r2SCAN meta-GGA predicts that IrCa7N6 (Ibam) (remark: without LO-TO splitting) has a highest zone-center phonon frequency of 699 cm⁻¹.
r2SCAN+rVV10 predicts that La2CaSe4 (I-42d) has an isochoric specific heat at 298 K of 0.266 J/(g K).
HSE06+SOC predicts that electron carriers in Ga4YLi (P-6m2) has a Seebeck coefficient at 300 K (doping 1e+18 per cm³) of -14 μV/K, a Seebeck coefficient at 300 K (doping 1e+19 per cm³) of -14 μV/K, a Seebeck coefficient at 300 K (doping 1e+20 per cm³) of -15 μV/K and a Seebeck coefficient at 300 K (doping 1e+21 per cm³) of -27 μV/K.
HSE06+SOC gives holes in CuScHfSe4 (Imma) a Seebeck coefficient at 600 K (doping 1e+18 per cm³) of 459 μV/K, a Seebeck coefficient at 600 K (doping 1e+19 per cm³) of 335 μV/K, a Seebeck coefficient at 600 K (doping 1e+20 per cm³) of 164 μV/K and a Seebeck coefficient at 600 K (doping 1e+21 per cm³) of 60 μV/K.